Calculated properties

PBE0-1/3 run on CO3Sr [#160] finished: calculated minimum direct band gap = 8.084 eV
DD-r²SCANH run on BaNb2O8Ti [#164] finished: calculated minimum direct band gap = 5.691 eV